First-principles data

compound & symmetry & method & result & experiment \\
\hline
GaTeBr & #58 & r²SCAN+rVV10 & effective hole mass m$_{h}$* along the direction of largest mass 3.24 m0; energy separation between the highest and second-highest valence bands at the VBM k-point 0.12 eV; closest approach in energy of the next band to the lowest conduction band in the vicinity of the CBM 0.00 eV; minimum splitting between the top two valence bands near the VBM 0.00 eV; mean in-plane effective mass of electrons m$_{e}$* 0.33 m0 & - \\
NaPbP & #160 & r²SCAN & ε$_{inf}$ 10.38; minimum optical vibrational frequency 94 cm^-1; top of the phonon spectrum at Γ with the LO–TO correction applied 290 cm^-1; frequency ω for in-phase motion of sodium and its periodic copies 127 cm^-1 & - \\
La$_{3}$TiBi$_{5}$ & #193 & GGA-PBEsol & PBEsol orientation-averaged coefficient of linear thermal expansion α at 300 K in the full quasiharmonic approximation 15.5 ppm/°C; PBEsol thermal expansion mode cancellation ratio −α$_{neg}$/α$_{pos}$ at 300 K 0.0 %; mismatch of mean α$_{L}$(300 K) with 21 × 10⁻⁶ K⁻¹ (DFT-PBEsol) 6.8 ppm/°C & - \\
NaAu(SH)$_{2}$ & #2 & r²SCAN+rVV10 & calculated energy gap 2.91 eV & - \\
CH2N2 & P21 & r²SCAN & net magnetization 0.00 μB per atom & - \\
PdTl & #191 & r²SCAN & density ρ 11.93 g/cm³; decomposition energy (negative if stable) -14 meV per atom; atomization energy per atom 3.34 eV atom⁻¹; N(E$_{F}$) 0.49 per eV per atom & - \\
Lu$_{2}$IrSiTe & #194 & r²SCAN, from the Fermi surface & direction-averaged plasma frequency 3.34 eV & - \\
Fe$_{3}$Rh$_{2}$Sn & #164 & r²SCAN+rVV10 & E$_{f}$ -0.21 eV atom⁻¹ & - \\
NdIrPt$_{2}$Be$_{2}$ & #65 & r²SCAN+rVV10 & largest principal plasma frequency 7.64 eV; difference between the maximum and minimum plasma frequencies 3.91 eV & - \\
ThAu$_{2}$P$_{2}$ & #164 & HSE & calculated energy gap 0.46 eV & - \\
nickel dioxide (NiO$_{2}$) & #166 & r²SCAN+rVV10 & CBM effective mass 0.96 m0 & - \\
LuScRh2 & Fm-3m & r²SCAN & line resistivity at 8 nm linewidth and 300 K (square cross-section, r2SCAN) 18.5 micro-ohm cm & - \\
PbCuScS$_{3}$ & #63 & r²SCAN, of the electrons alone, at long wavelengths & optical refractive index 3.180; birefringence Δn 0.103 & - \\
BaHoMn2O6 & P4/mmm & r²SCAN & density ρ 7.40 g/cm³; N(E$_{F}$) 0.10 per eV per atom & - \\
Hf$_{3}$B$_{2}$C$_{2}$ & #166 & r²SCAN & atomic volume 11.4 Å³ per atom & - \\
cristobalite-type BAsO4 & I-4 & r²SCAN+rVV10 & density ρ 3.71 g/cm³; decomposition energy (negative if stable) -52 meV per atom; atomization energy per atom 5.32 eV atom⁻¹ & density = 3.64 g/cm³ (tetragonal, 298 K) \\